Calculated properties

crystal & symmetry & method & formation energy [eV/atom] & experiment \\
\hline
SrZnHf2O6 & R3 & r2SCAN meta-GGA & -3.18 & - \\
Cs2RbYF6 & P-1 & r2SCAN meta-GGA & -3.54 & - \\
Hg2ZnF6 & R-3 & HSE06 hybrid DFT & -1.75 & - \\
KB2H7 & C2 & DFT (PBE) & -0.25 & - \\
YAuSn & R3m & r2SCAN+rVV10 & -0.93 & - \\
La2PdSe4 & I4/mmm & r2SCAN+rVV10 & -1.73 & - \\
Ag5Mg2F7 & Cmmm & r2SCAN meta-GGA & -2.07 & - \\
GdCuAs2 & P4/nmm & r2SCAN meta-GGA & -0.92 & - \\
Ti5Se3S3Cl8 & P3 & r2SCAN+rVV10 & -1.64 & - \\
SbBrO2F6 & P2/c & r2SCAN+D4 & -1.56 & - \\
KFe2OF5 & P4/mmm & r2SCAN+U & -2.55 & - \\
(ClO2F)2(Cl2)(ClF3)2 & P-1 & r2SCAN+rVV10 & -0.47 & - \\
Cs3Au3SbP & R3m & r2SCAN+rVV10 & -0.57 & - \\
GdTiN2 & R-3m & DFT (PBE) & -1.53 & - \\
CsTlSnSe3 & Cmc2_1 & r2SCAN+rVV10 & -0.74 & - \\
calcio-olivine (Ca2SiO4) & - & HSE06 hybrid DFT & -3.17 & formation enthalpy = -539 kcal/mol (γ, single crystal, 298 K) \\